compound & space group & system & method & remark & E_f − E_f,min for F sites, Rh-rich limit bounded by zero native defect formation energy [eV] & E_f − E_f,min for F sites, Al-rich limit bounded by zero native defect formation energy [eV] & relative formation energy of F (most stable site = 0) at chemical potentials midway between the two limits [eV] \\
\hline
rhodium aluminide & Pm-3m & F in an interstitial position (F_i) & PBEsol & not checked against measurements & 1.60 & 2.83 & 1.92 \\